{"formula": "Fe", "sg": "Fm3̄m", "case": "(001) facet, 18.7 Å film", "xc": "LDA", "remark": "doubtful", "work function [eV]": 4.73, "measured": "Fe (bcc, Im-3m): work function 4.68 eV (single crystal, (001) face)"}
{"formula": "HfSi", "sg": "P63/mmc", "case": "(11-20) surface, 5.6 Å film", "xc": "PBE", "work function [eV]": 4.16}